DFT results

- dried amorphous SiO2, with strained, exposed Si and 1.4 free OH per nm², reaction SnCl4 → SnCl3* + Cl* (opening one of the surface's Si-O bonds), 1.45 nm² cell: rev-vdW-DF2//r2SCAN+rVV10 (remark: r2SCAN+rVV10 missed its lab check on barriers; an unconfirmed saddle; one patch of a glass that a learned potential made; the slab has a lower form) activation barrier (from the adsorbed state) 0.61 eV, transition-state energy (relative to the separated reactants) -0.09 eV